First-principles data

Crystal; Symmetry; Method; Remark; Magnetic moment [Bohr magnetons per atom]
O2 Pd1 Sc1; R-3m; GGA-PBEsol; -; 0.00
Cl1 I5 Lu2; F222; r²SCAN; -; 0.00
Cs1 O8 V3; P2_1/m; r²SCAN+U; -; 0.00
Au2 Ba1 Sb4 Y2 Zn1; I-42d; r²SCAN; -; 0.00
NiAs-type ScTe; -; r²SCAN+rVV10; -; 0.00
Ag1 Cd1 Hg1 In1 S4; Pc; r²SCAN+rVV10; -; 0.00
C1 Mo1 N1 Ta1; P3m1; r²SCAN; -; 0.00
AgCd2GaS4; Pmn21; HSE06+D3; -; 0.00
F2 Mn1; Pa-3; r²SCAN; -; 0.00
Cd3 Mg1 Sb8; C222; r²SCAN+rVV10; -; 0.00
r-BN; R3m; r²SCAN+rVV10; -; 0.00
As1 O6 Sb3; R-3m; r²SCAN+rVV10; -; 0.00
O3 Sr1 Te1; Pbca; r²SCAN; -; 0.00
B3 N1 O9 Si3; P-6c2; r²SCAN; -; 0.00
LiAlW2Si3N8; Pmma; r²SCAN; -; 0.00
Mo2 O11 P2; Fmm2; r²SCAN+U; -; 0.00
Bi2 Fe1 O12 Ta3; Pc; r²SCANh; -; 0.00
Bi2 S3; P6_3mc; r²SCAN+rVV10; -; 0.00
Bi1 Rb1 Sn1; I-42d; r²SCAN; -; 0.00
Bi2 Pb3 Te6; Cmcm; r²SCAN+rVV10; -; 0.00
Cu4 S1 Se5; Pmmn; r²SCAN; -; 0.00
Fe4 Si2 Ti1 V1; P4/mmm; r²SCAN; -; 0.00
Li1 N3 Nb1 Tc1; P6_3mc; r²SCAN; -; 0.00
Ag2 As1 O6 V1; P-1; r²SCAN+rVV10; -; 0.00
BiCoSe; P213; r²SCAN+rVV10; -; 0.00
CsGeCl3; I-43m; r²SCAN+rVV10; -; 0.00
HgCd2Pt3Te6Cl6; P-31m; r²SCAN+rVV10; -; 0.00
BPH4; P212121; r²SCAN+rVV10; -; 0.00
Pd1 Pt1 S1 Te1; P4_22_12; HSE; -; 0.00
Ge17 S4 Se36 Si3; P222; HSEsol; -; 0.00
As2 Be2 O7; Pmn2_1; HSE; -; 0.00
Al2 N1 Sc6; Fm-3m; r²SCAN; the magnetic order is undecided; 0.09